We ran DFT (r2SCAN) on Nb-site Hf (site 1 of 2) in N4 Nb2 W1 Zr1 (space group P3m1) (1 in 8) and found that its substitution energy is -1.05 eV.
We ran DFT (r2SCAN) on Li1 Rh1 S2 (space group P-3m1) and found that its volume is 15.7 Å³ per atom.
Measurements on As1 In1 (F-43m) find a band gap of 0.36 eV (300 K). When As1 In1 (space group P4$_2$/mnm) is calculated with HSEsol, the theoretical band gap is 0.39 eV.
We ran DFT (r2SCAN) on Hf substituting for Zr (site 2 of 2) in Zr3CrSe6 (space group R-3) (1 in 9) and found that its density of states within about 0.4 eV of the Fermi level is 0.430 states/eV per atom, its spin polarisation near the Fermi level is 7.26 %, its net spin moment of the cell is 12.65 μB and its largest spin moment on one atom is 3.766 μB.
When N-site C (next to 6 Mo) in Al1 Mo1 N1 Ti1 (space group P-3m1) (1 in 8) is calculated with DFT (r2SCAN), the density of states within about 0.4 eV of the Fermi level is 0.539 states/eV per atom.
We ran hybrid DFT (HSE06) on Ag2 Cu1 Li3 (space group Amm2) and found that its theoretical band gap is 0.00 eV.
We ran DFT (r2SCAN) on Cu4 O7 P1 Sc4 (space group P-3m1) (far pair) and found that its shortest distance between the two P atoms is 4.908 Å.
When Ag1 Cu1 S4 Sn1 Zn1 (space group P2$_1$) is calculated with DFT (LDA) (remark: doubtful: it includes the strain energy of another functional's geometry), the energy of mixing from Cu2ZnSnS4 and Ag2ZnSnS4 in the Pmc21 structure is 0.014 meV/atom.